First-principles data

Within r2SCAN+rVV10, the reaction Si-O + HF → Si-F + H-O of one molecule with one Si-O bond in amorphous Zn2SiO4 (at one 1.65 Å bond picked for a low product, with the attacked Si bonded to 4 O, and the leaving O to 1 Si and 2 Zn at angles of 119° and 123° to the bond) (remark: a learned potential made the glass; the molecule splits at another bond first) is found to have a theoretical Γ-point electronic gap of the cell in the reaction's final state of 2.76 eV.

Within r2SCAN+rVV10, the reaction Si-H + HBr → Si-Br + H2 of one molecule with one Si-H bond in amorphous hydrogenated silicon carbonitride (a-SiCN:H) containing 39 at.% hydrogen (Si₃₆N₂₂C₂₈H₅₄ model) (one representative 1.47 Å bond, attacked Si coordinated by 1 H and 3 N, leaving H by 1 Si) (remark: the glass is a bond-switching model) is found to have a theoretical Γ-point band gap of the cell before the molecule is introduced of 3.94 eV, a theoretical reactant-state energy gap of the cell at the Gamma point (molecule alongside) of 3.95 eV, a theoretical zone-center band gap of the transition-state supercell of 3.16 eV and a theoretical Γ-point electronic gap of the cell in the reaction's final state of 3.95 eV.

Within PBE0-D3(BJ) on r2SCAN+rVV10 geometries, the reaction Si-H + NH3 → Si-NH2 + H2 of one molecule with one Si-H bond in Si₄₄N₆₂H₂₆ model of a-SiN:H with 20% hydrogen content (one 1.49 Å bond chosen for a low-energy final state, first coordination shell 1 H + 3 N around the attacked Si and 1 Si around the leaving H) (remark: the glass is a bond-switching model) is found to have a theoretical Γ-point band gap of the cell before the molecule is introduced of 5.20 eV, a theoretical reactant-state energy gap of the cell at the Gamma point (molecule alongside) of 5.21 eV, a theoretical zone-center band gap of the transition-state supercell of 5.17 eV and a theoretical Γ-point electronic gap of the cell in the reaction's final state of 5.32 eV.

The reaction Si-O + HF → Si-F + H-O of one molecule with one Si-O bond in amorphous SiO₂ (densified) (a single typical 1.63 Å bond between the attacked Si (bound to 4 O) and the leaving O (bound to 2 Si, bond angle 131°)) was studied in PBE0-D3(BJ) on r2SCAN+rVV10 geometries (remark: the glass is a bond-switching model), where its theoretical Γ-point band gap of the cell before the molecule is introduced equals 8.19 eV, its theoretical reactant-state energy gap of the cell at the Gamma point (molecule alongside) equals 8.19 eV and its theoretical Γ-point electronic gap of the cell in the reaction's final state equals 8.16 eV.

Within PBE0-D3(BJ) on r2SCAN+rVV10 geometries, the reaction Hf-O + H2O → Hf-OH + H-O of one molecule with one Hf-O bond in amorphous HfAl2O5 (at one 2.23 Å bond picked as typical, with the attacked Hf bonded to 5 O, and the leaving O to 1 Al and 2 Hf at angles of 100° and 140° to the bond) (remark: a learned potential made the glass) is found to have a theoretical Γ-point band gap of the cell before the molecule is introduced of 6.57 eV.

Within PBE0-D3(BJ) on r2SCAN+rVV10 geometries, the reaction B-N + NH3 → B-NH2 + H-N of one molecule with one B-N bond in threefold-coordinated (sp²) amorphous BN (representative scissile bond of 1.5 Å, attacked B center 3-fold coordinated by N, departing N 3-fold by B, angled 114° and 115° from that bond) (remark: the glass is a bond-switching model) is found to have a theoretical Γ-point band gap of the cell before the molecule is introduced of 4.03 eV, a theoretical reactant-state energy gap of the cell at the Gamma point (molecule alongside) of 3.97 eV and a theoretical Γ-point electronic gap of the cell in the reaction's final state of 4.09 eV.

The reaction Hf-O + H2 → Hf-H + H-O of one molecule with one Hf-O bond in HfSiO₄ in non-crystalline form (one typical site: 2.24 Å bond, attacked Hf with 6 O neighbors, leaving O with 1 Si and 2 Hf neighbors, angles to the bond 104° and 127°) was studied in PBE0-D3(BJ) on r2SCAN+rVV10 geometries (remark: a learned potential made the glass), where its theoretical Γ-point band gap of the cell before the molecule is introduced equals 6.71 eV and its theoretical reactant-state energy gap of the cell at the Gamma point (molecule alongside) equals 6.73 eV.

The reaction Si-O + NH3 → Si-NH2 + H-O of one molecule with one Si-O bond in amorphous Si4O5N2 (at one 1.62 Å bond picked as typical, with the attacked Si bonded to 3 O and 1 N, and the leaving O to 2 Si at an angle of 124° to the bond) was studied in PBE0-D3(BJ) on r2SCAN+rVV10 geometries (remark: a learned potential made the glass; the attacked bond doesn't fully break), where its theoretical zone-center band gap of the transition-state supercell equals 5.93 eV and its theoretical Γ-point electronic gap of the cell in the reaction's final state equals 6.68 eV.

Within r2SCAN+rVV10, the reaction Hf-O + H2O → Hf-OH + H-O of one molecule with one Hf-O bond in Hf₂Si₂O₅N₂ in non-crystalline form (for one typical 2.11 Å bond joining the target Hf (neighbors: 4 O, 2 N) to the leaving O (neighbors: 1 Si, 2 Hf, angles to this bond 97° and 100°)) (remark: a learned potential made the glass; the attacked bond doesn't fully break; a higher saddle may lie on the way) is found to have a theoretical zone-center band gap of the transition-state supercell of 3.42 eV.

Within PBE0-D3(BJ) on r2SCAN+rVV10 geometries, the reaction Si-N + HF → Si-F + H-N of one molecule with one Si-N bond in non-crystalline SiBCN with 8 atom % H (represented by Si₂₈B₂₄N₅₄C₈H₁₀) (for one 1.8 Å bond between the attacked Si (bound to 3 N, 1 C) and the leaving N (bound to 3 Si, at 100° and 107° to the bond), selected for a low-energy transition state) (remark: the glass is a bond-switching model; this glass's gap and easiest reactions may be those of defects) is found to have a theoretical Γ-point band gap of the cell before the molecule is introduced of 4.30 eV and a theoretical reactant-state energy gap of the cell at the Gamma point (molecule alongside) of 4.35 eV.

The reaction As-As + H2O → As-OH + H-As of one molecule with one As-As bond in As₂Se₃ in non-crystalline form (at one 2.52 Å bond picked for a low transition state, with the attacked As bonded to 2 Se and 1 As, and the leaving As to 2 Se and 1 As at angles of 86° and 96° to the bond) was studied in r2SCAN+rVV10 (remark: a learned potential made the glass; the highest of 2 saddles), where its theoretical zone-center band gap of the transition-state supercell equals 1.13 eV.

Within PBE0-D3(BJ) on r2SCAN+rVV10 geometries, the reaction Si-O + NH3 → Si-NH2 + H-O of one molecule with one Si-O bond in PSG with a 1:8 P:Si atomic ratio (modeled as Si₃₂P₄O₇₄) (a single typical 1.6 Å bond between the attacked Si (bound to 4 O) and the leaving O (bound to 2 Si, bond angle 161°)) (remark: the glass is a bond-switching model; the attacked bond doesn't fully break) is found to have a theoretical zone-center band gap of the transition-state supercell of 7.13 eV and a theoretical Γ-point electronic gap of the cell in the reaction's final state of 7.87 eV.

Within PBE0-D3(BJ) on r2SCAN+rVV10 geometries, the reaction B-O + HF → B-F + H-O of one molecule with one B-O bond in borophosphosilicate glass (Si₂₈B₆P₄O₇₅, B:P:Si = 3:2:14) (at a single typical bond 1.36 Å long, where the attacked boron has 3 B–O bonds and the leaving oxygen has 1 O–B and 1 O–Si bonds 127° apart) (remark: the glass is a bond-switching model) is found to have a theoretical Γ-point band gap of the cell before the molecule is introduced of 7.73 eV and a theoretical reactant-state energy gap of the cell at the Gamma point (molecule alongside) of 7.88 eV.

The reaction Ti-O + H2 → Ti-H + H-O of one molecule with one Ti-O bond in TiO₂ in non-crystalline form (representative scissile bond of 1.92 Å, attacked Ti center 6-fold coordinated by O, departing O 3-fold by Ti, angled 102° and 160° from that bond) was studied in PBE0-D3(BJ) on r2SCAN+rVV10 geometries (remark: a learned potential made the glass; reducing the cations instead may be far more favourable; the attacked bond doesn't fully break), where its theoretical zone-center band gap of the transition-state supercell equals 4.18 eV and its theoretical Γ-point electronic gap of the cell in the reaction's final state equals 4.28 eV.

Within PBE0-D3(BJ) on r2SCAN+rVV10 geometries, the reaction Si-CH3 + H2S → Si-SH + CH4 of one molecule with one Si-CH3 bond in organosilicate glass (SiCOH) with two methyl groups to three Si (modelled as Si27C18O45H54) (at one 1.83 Å bond picked as typical, with the attacked Si bonded to 3 O and 1 C, and the leaving C to 3 H and 1 Si at angles of 109°, 110° and 113° to the bond) (remark: the glass is a bond-switching model) is found to have a theoretical Γ-point band gap of the cell before the molecule is introduced of 7.88 eV, a theoretical reactant-state energy gap of the cell at the Gamma point (molecule alongside) of 6.51 eV, a theoretical zone-center band gap of the transition-state supercell of 6.06 eV and a theoretical Γ-point electronic gap of the cell in the reaction's final state of 7.01 eV.

Within PBE0-D3(BJ) on r2SCAN+rVV10 geometries, the reaction Si-O + NH3 → Si-NH2 + H-O of one molecule with one Si-O bond in Al₂SiO₅ in non-crystalline form (single site chosen for a low-energy product: bond length 1.6 Å, Si under attack bound to 4 O, departing O bound to 1 Si and 1 Al with a bond angle of 156°) (remark: a learned potential made the glass; the highest of 3 saddles; a higher saddle may lie on the way) is found to have a theoretical zone-center band gap of the transition-state supercell of 6.26 eV.

Within PBE0-D3(BJ) on r2SCAN+rVV10 geometries, the reaction Hf-O + CH3OH → Hf-OCH3 + H-O of one molecule with one Hf-O bond in HfO₂ in non-crystalline form (for one 2.12 Å Hf–O linkage taken as typical, its attacked Hf having 6 bonds to O and its outgoing O bridging 4 Hf at 89°, 102° and 137° to the linkage) (remark: a learned potential made the glass; the molecule falls apart with no barrier) is found to have a theoretical Γ-point electronic gap of the cell in the reaction's final state of 6.11 eV.

The reaction Al-O + H2O → Al-OH + H-O of one molecule with one Al-O bond in Zr₂Al₂O₇ in non-crystalline form (attack on the Al of one AlO4 unit, at a 1.79 Å bond selected for a low-lying product, leaving O shared by 2 Al and 1 Zr at 112° and 135° to that bond) was studied in PBE0-D3(BJ) on r2SCAN+rVV10 geometries (remark: a learned potential made the glass; the molecule falls apart with no barrier; the attacked bond doesn't fully break), where its theoretical Γ-point electronic gap of the cell in the reaction's final state equals 6.17 eV.

The reaction Sr-O + H2O → Sr-OH + H-O of one molecule with one Sr-O bond in SrTiO₃ in non-crystalline form (attack at Sr in 7-fold O coordination, breaking a typical 2.59 Å bond to O, which has 1 Ti and 3 Sr nearest neighbors and bond angles of 89°, 97° and 110° with that bond) was studied in PBE0-D3(BJ) on r2SCAN+rVV10 geometries (remark: a learned potential made the glass; the attacked bond doesn't fully break), where its theoretical zone-center band gap of the transition-state supercell equals 5.27 eV and its theoretical Γ-point electronic gap of the cell in the reaction's final state equals 5.20 eV.

The reaction Si-O + HCl → Si-Cl + H-O of one molecule with one Si-O bond in CH₂-bridged OSG (SiCOH) with CH₂ at 25% of the bridging sites (modeled as Si₃₂C₁₆O₄₈H₃₂) (attack on Si bonded to 3 O and 1 C, cleaving one typical 1.62 Å bond to O that bridges 2 Si at 142°) was studied in r2SCAN+rVV10 (remark: the glass is a bond-switching model; the attacked bond doesn't fully break), where its theoretical Γ-point electronic gap of the cell in the reaction's final state equals 5.17 eV.

Within PBE0-D3(BJ) on r2SCAN+rVV10 geometries, the reaction Si-N + HF → Si-F + H-N of one molecule with one Si-N bond in non-crystalline SiOCN with 11 atom % H (represented by Si₄₀O₄₀N₁₈C₁₀H₁₄) (one site chosen for a low-lying TS, bond length 1.73 Å, attacked Si neighbors: 2 O + 1 N + 1 C, leaving N neighbors: 3 Si, angles to the bond: 107°, 135°) (remark: the glass is a bond-switching model; the attacked bond doesn't fully break) is found to have a theoretical Γ-point electronic gap of the cell in the reaction's final state of 6.64 eV.

The reaction Si-O + HF → Si-F + H-O of one molecule with one Si-O bond in hydrogen-free a-SiOC containing 9 at.% carbon (Si₄₂C₁₀O₆₄ cell) (a single typical 1.63 Å bond between the attacked Si (bound to 4 O) and the leaving O (bound to 2 Si, bond angle 134°)) was studied in PBE0-D3(BJ) on r2SCAN+rVV10 geometries (remark: the glass is a bond-switching model; the attacked bond doesn't fully break), where its theoretical zone-center band gap of the transition-state supercell equals 7.20 eV and its theoretical Γ-point electronic gap of the cell in the reaction's final state equals 7.22 eV.

Within PBE0-D3(BJ) on r2SCAN+rVV10 geometries, the reaction Si-CH3 + H2 → Si-H + CH4 of one molecule with one Si-CH3 bond in organosilica glass (SiCOH) with equimolar CH3 and Si (model composition Si₂₂C₂₂O₃₃H₆₆) (scission of one 1.85 Å bond chosen for its low-lying transition state, with 2 O and 2 C around the attacked silicon and 3 H and 1 Si around the leaving carbon, whose other bonds lie 111°, 111° and 113° from it) (remark: the glass is a bond-switching model) is found to have a theoretical Γ-point band gap of the cell before the molecule is introduced of 7.66 eV, a theoretical reactant-state energy gap of the cell at the Gamma point (molecule alongside) of 7.77 eV, a theoretical zone-center band gap of the transition-state supercell of 6.36 eV and a theoretical Γ-point electronic gap of the cell in the reaction's final state of 7.74 eV.

Within PBE0-D3(BJ) on r2SCAN+rVV10 geometries, the reaction Si-H + HF → Si-F + H2 of one molecule with one Si-H bond in amorphous Si₄₀C₄₄H₆₀ (SiC:H, [H] = 42 at.%) (single site chosen for low TS energy, bond length: 1.49 Å, attacked Si coordination: H 1.49 Å, C 1.86 Å, C 1.90 Å, C 1.92 Å, leaving H coordination: 1 Si) (remark: the glass is a bond-switching model) is found to have a theoretical Γ-point band gap of the cell before the molecule is introduced of 4.32 eV, a theoretical reactant-state energy gap of the cell at the Gamma point (molecule alongside) of 4.33 eV, a theoretical zone-center band gap of the transition-state supercell of 4.33 eV and a theoretical Γ-point electronic gap of the cell in the reaction's final state of 4.30 eV.

The reaction Si-N + HBr → Si-Br + H-N of one molecule with one Si-N bond in Si₂N₂O in non-crystalline form (for one 1.73 Å bond between the attacked Si (bound to 1 O, 3 N) and the leaving N (bound to 3 Si, at 93° and 156° to the bond), selected for a low-energy transition state) was studied in PBE0-D3(BJ) on r2SCAN+rVV10 geometries (remark: a learned potential made the glass), where its theoretical Γ-point band gap of the cell before the molecule is introduced equals 4.96 eV and its theoretical reactant-state energy gap of the cell at the Gamma point (molecule alongside) equals 4.94 eV.

Within PBE0-D3(BJ) on r2SCAN+rVV10 geometries, the reaction Zn-O + H2O → Zn-OH + H-O of one molecule with one Zn-O bond in InGaZnO₄ in non-crystalline form (one scissile bond (1.97 Å, chosen for a low TS), attacked Zn center bound to 4 O, leaving-group O to 2 Zn and 2 In at 84°, 113° and 166° to the scissile bond) (remark: a learned potential made the glass; the attacked bond doesn't fully break) is found to have a theoretical zone-center band gap of the transition-state supercell of 3.34 eV and a theoretical Γ-point electronic gap of the cell in the reaction's final state of 3.32 eV.

Within r2SCAN+rVV10, the reaction Si-N + HF → Si-F + H-N of one molecule with one Si-N bond in amorphous hydrogenated silicon carbonitride (a-SiCN:H) containing 21 at.% hydrogen (Si₄₆N₃₂C₂₆H₂₈ model) (one bond of length 1.79 Å, chosen for low product energy, between the attacked Si (bound to 1 H and 3 N) and the departing N (bound to 3 Si, at 89° and 120° to the bond)) (remark: the glass is a bond-switching model; this glass's gap and easiest reactions may be those of defects) is found to have a theoretical Γ-point band gap of the cell before the molecule is introduced of 1.75 eV, a theoretical reactant-state energy gap of the cell at the Gamma point (molecule alongside) of 1.78 eV and a theoretical Γ-point electronic gap of the cell in the reaction's final state of 1.90 eV.

Within PBE0-D3(BJ) on r2SCAN+rVV10 geometries, the reaction Si-F + HCl → Si-Cl + HF of one molecule with one Si-F bond in Si₃₆F₈O₆₈ model of FSG (SiOF) containing 7 atom % F (evaluated at one typical 1.58 Å bond, with the attacked Si centre forming one Si–F bond (1.58 Å) and three Si–O bonds (1.60, 1.60, 1.62 Å), and the displaced F linked to 1 Si) (remark: the glass is a bond-switching model) is found to have a theoretical Γ-point band gap of the cell before the molecule is introduced of 8.46 eV, a theoretical reactant-state energy gap of the cell at the Gamma point (molecule alongside) of 7.87 eV, a theoretical zone-center band gap of the transition-state supercell of 8.17 eV and a theoretical Γ-point electronic gap of the cell in the reaction's final state of 8.27 eV.

The reaction Si-N + HF → Si-F + H-N of one molecule with one Si-N bond in Si-rich hydrogenated amorphous silicon nitride (a-SiN:H, 13 at.% H, Si₅₂N₅₆H₁₆ supercell) (at one 1.79 Å bond picked for a low product, with the attacked Si bonded to 3 N and 1 Si, and the leaving N to 3 Si at angles of 111° and 128° to the bond) was studied in PBE0-D3(BJ) on r2SCAN+rVV10 geometries (remark: the glass is a bond-switching model), where its theoretical Γ-point band gap of the cell before the molecule is introduced equals 4.08 eV, its theoretical reactant-state energy gap of the cell at the Gamma point (molecule alongside) equals 4.08 eV and its theoretical Γ-point electronic gap of the cell in the reaction's final state equals 3.97 eV.

Within PBE0-D3(BJ) on r2SCAN+rVV10 geometries, the reaction Ge-O + H2O → Ge-OH + H-O of one molecule with one Ge-O bond in GeO₂ in non-crystalline form (a single typical 1.76 Å bond between the attacked Ge (bound to 4 O) and the leaving O (bound to 2 Ge, bond angle 126°)) (remark: a learned potential made the glass; the highest of 2 saddles) is found to have a theoretical zone-center band gap of the transition-state supercell of 5.75 eV.

The reaction Al-N + HBr → Al-Br + H-N of one molecule with one Al-N bond in amorphous AlN (at one 2.06 Å bond picked as typical, with the attacked Al bonded to 4 N, and the leaving N to 5 Al at angles of 90°, 96°, 110° and 154° to the bond) was studied in PBE0-D3(BJ) on r2SCAN+rVV10 geometries (remark: a learned potential made the glass; the molecule falls apart with no barrier; the attacked bond doesn't fully break), where its theoretical Γ-point electronic gap of the cell in the reaction's final state equals 3.90 eV.

Within PBE0-D3(BJ) on r2SCAN+rVV10 geometries, the reaction Zr-O + H2 → Zr-H + H-O of one molecule with one Zr-O bond in amorphous ZrO2 (at one 2.07 Å bond picked for a low transition state, with the attacked Zr bonded to 6 O, and the leaving O to 3 Zr at angles of 126° and 129° to the bond) (remark: a learned potential made the glass; the attacked bond doesn't fully break; a higher saddle may lie on the way) is found to have a theoretical zone-center band gap of the transition-state supercell of 5.64 eV.